Computed values

| Crystal | Space group | System | Theory | Average nearest-neighbour interatomic distance [Å] | Separation of the film's two opposite outermost atomic planes [Å] | Separation of the closest pair of atoms [Å] |
|---|---|---|---|---|---|---|
| In5P4Sb | Cm | (010) surface, 8.5 Å film | HSE06 | 2.557 | 7.472 | 2.514 |
| PbTe2(100) slab | I4/mcm | 10.3 Å film | r2SCAN | 2.950 | 8.909 | 2.776 |